First-principles data

Formula; Space group; Method; Formation energy [eV per atom]
Pt3Ru3GeSi2; P-62m, no. 189; HSE06 hybrid DFT; -0.43